Simulation summary

According to DFT (PBEsol), a slab cut parallel to the (112̄0) plane of scandium diboride (about 11 Å thick) has a density of states within about 0.2 eV of the Fermi level of 0.378 states/eV per atom.

According to DFT (LDA), a neutral Sb vacancy (VSb) (site 1 of 4) in ordered Ga₀.₆Al₀.₄As₀.₂Sb₀.₈ (Imm2, No. 44) (50-atom cell, from the pure elements) has a formation energy of 3.08 eV.

According to DFT (PBEsol), a 2D sheet of aluminum nitride has an ionization energy of 5.42 eV.

At the PW91 level, the (100) surface of theta-Al2O3 (C2/m) (11.6 Å film) shows an electron affinity of 2.83 eV. Experimentally, Al2O3 (amorphous) has an electron affinity of 3 eV.

According to PET-OMat-S (machine-learned potential), the ordered Ga₀.₂Al₀.₈P (100) surface (I4̄, No. 82) (8.6 Å film) has a surface energy of 1.42 J/m².

According to DFT (PBEsol), Hf substituting for Nb in Li2NbAsO6 (R3) (1 in 4) has a largest spin moment on one atom of 0.092 μB.

At the vdW-DF-cx level, the wurtzite lithium chloride (112̄0) surface (9.8 Å film) shows an electron affinity of 1.49 eV.

According to DFT (PBE), a neutral N vacancy (VN) (site 1 of 6) in Y₃ScIn₄Al₄N₁₂ (P3m1, No. 156) (24-atom cell) (remark: doubtful) has a net spin moment of the cell of 0.426 μB and a largest spin moment on one atom of 0.140 μB.